DFT results

* KRbMgZn₂Se₄ (space group Cm, monoclinic): HSE06 (remark: doubtful: it includes the strain energy of another functional's geometry) energy of mixing from Rb2MgZn2Se4 and K2MgZn2Se4 in the C2/m structure 1.284 meV/atom
* KYTe2 (space group R-3m): r2SCAN static dielectric constant 11.6
* Sc₄In₂GaN₇ (space group R3m, rhombohedral): PBEsol elastic constant C13 101.0 GPa, elastic constant C33 397.3 GPa, elastic constant C44 104.0 GPa, Poisson's ratio (Hill average) 0.254, longitudinal speed of sound in a polycrystal 7.755 km/s, transverse speed of sound in a polycrystal 4.456 km/s
* MnFeAl₃ (space group Cmcm, orthorhombic): PBEsol net magnetic moment 0.33 μB per atom